DFT results

the gas-phase reaction MoH2Cp2 + cyclo[CH2SiH2CH2SiH2] → MoH(CH2SiH2CH2SiH3)Cp2 (second reactant: a molecular model of a carbosilane ring of two Si; surface modeled: a low-k organosilicate) was studied in transition-state theory with Eckart tunneling on PBE0-D3(BJ)//ωB97X-D3(BJ) (remark: not checked against measurements), where its log10 of the bimolecular rate constant in cm³/(molecule·s) at 100 °C (high-pressure limit) equals -48.1, its log10 of the bimolecular rate constant in cm³/(molecule·s) at 200 °C (high-pressure limit) equals -41.0, its log10 of the bimolecular rate constant in cm³/(molecule·s) at 300 °C (high-pressure limit) equals -36.3 and its log10 of the bimolecular rate constant in cm³/(molecule·s) at 400 °C (high-pressure limit) equals -33.0.
the gas-phase proton-transfer reaction SiH2Cl2 + PH3 → PH2SiHCl2 + H2 was studied in transition-state theory with Eckart tunneling on PW6B95-D3(BJ)//ωB97X-D3(BJ) (remark: the same calculation in ωB97M-V missed its lab check on rates), where its log10 of the bimolecular rate constant in cm³/(molecule·s) at 100 °C (high-pressure limit) equals -43.2, its log10 of the bimolecular rate constant in cm³/(molecule·s) at 200 °C (high-pressure limit) equals -37.2, its log10 of the bimolecular rate constant in cm³/(molecule·s) at 300 °C (high-pressure limit) equals -33.0 and its log10 of the bimolecular rate constant in cm³/(molecule·s) at 400 °C (high-pressure limit) equals -30.0.
Within transition-state theory with Eckart tunneling on PBE0-D3(BJ)//ωB97X-D3(BJ), the gas-phase protolysis Sn(CH3)4 + HCl → Sn(CH3)3Cl + CH4 (remark: the same calculation in ωB97M-V missed its lab check on rates) is found to have a log10 of the bimolecular rate constant in cm³/(molecule·s) at 100 °C (high-pressure limit) of -22.9, a log10 of the bimolecular rate constant in cm³/(molecule·s) at 200 °C (high-pressure limit) of -20.7, a log10 of the bimolecular rate constant in cm³/(molecule·s) at 300 °C (high-pressure limit) of -19.3 and a log10 of the bimolecular rate constant in cm³/(molecule·s) at 400 °C (high-pressure limit) of -18.2.
Within transition-state theory with Eckart tunneling on r2SCAN-D4//ωB97X-D3(BJ), the bimolecular gas-phase exchange Al(CH3)2Cl + SiH(CH3)3 → AlH(CH3)Cl + Si(CH3)4 (remark: not checked against measurements) is found to have a log10 of the bimolecular rate constant in cm³/(molecule·s) at 100 °C (high-pressure limit) of -27.6, a log10 of the bimolecular rate constant in cm³/(molecule·s) at 200 °C (high-pressure limit) of -25.0, a log10 of the bimolecular rate constant in cm³/(molecule·s) at 300 °C (high-pressure limit) of -23.3 and a log10 of the bimolecular rate constant in cm³/(molecule·s) at 400 °C (high-pressure limit) of -22.1.